Simulation summary

Formula & Space group & Method & Result \\
\hline
CrAu$_8$Ga$_2$ & No. 12 & r²SCAN & electrons per atom (filled shells, Cr 3d) 5.0; band centre from the Fermi level (filled shells, Cr 3d) -1.50 eV; electrons per atom (filled shells, Au 5d) 9.7; band centre from the Fermi level (filled shells, Au 5d) -4.78 eV; electrons per atom (filled shells, Ga 4s) 1.4; band centre from the Fermi level (filled shells, Ga 4s) -6.67 eV \\
BaAuSn$_2$ & No. 63 & r²SCAN & electrons per atom (filled shells, Ba 5p) 6.0; band centre from the Fermi level (filled shells, Ba 5p) -13.88 eV; electrons per atom (filled shells, Au 5d) 9.6; band centre from the Fermi level (filled shells, Au 5d) -5.03 eV; electrons per atom (filled shells, Sn 5s) 1.6; band centre from the Fermi level (filled shells, Sn 5s) -7.30 eV \\